Calculated properties

N2H4 adsorbed on Ir(111), with a quarter layer of O in fcc hollows (2×2), coverage 0.98 per nm², intact by RPBE => minimum N-Ir distance between adsorbate N and surface Ir 2.19 angstrom